DFT results

1. GaAl3SbAs3 (R3m): r²SCAN lattice constant a 4.096 Å, lattice constant c 40.17 Å, density 4.242 g/cm³, mean distance to the nearest neighbour 2.479 Å, shortest distance from As to its first shell of neighbours 2.452 Å, longest distance from As to its first shell of neighbours 2.492 Å